{"formula": "V_O defect in the interface region of a-HfO2 on a-InGaZn4O7", "case": "0.9 Å into the amorphous InGaZn4O7 from interface 2, total charge 0, reaction: the O vacancy + H2 → 2 H on its cations", "xc": "RPBE + transition-state theory with a kT/h prefactor", "remark": "one path at one site in one model; more than one step, with one saddle converged; not checked against measurements", "base-10 logarithm of the zero-point-corrected forward rate in s⁻¹ at 125 °C": 10.1, "base-10 logarithm of the zero-point-corrected forward rate in s⁻¹ at 400 °C": 11.5, "base-10 logarithm of the reverse rate constant (s⁻¹) including zero-point energy at 125 °C": 7.2, "base-10 logarithm of the reverse rate constant (s⁻¹) including zero-point energy at 400 °C": 9.8}
{"formula": "V_O defect in the interface region of a-Y2O3 on a-SiO2", "case": "0.7 Å into the amorphous Y2O3 from interface 1, total charge +1, reaction: H in the O vacancy → the vacancy + H on a nearby anion", "xc": "r2SCAN + transition-state theory with a kT/h prefactor", "remark": "one path at one site in one model; not checked against measurements", "base-10 logarithm of the zero-point-corrected forward rate in s⁻¹ at 125 °C": -22.3, "base-10 logarithm of the zero-point-corrected forward rate in s⁻¹ at 400 °C": -7.7}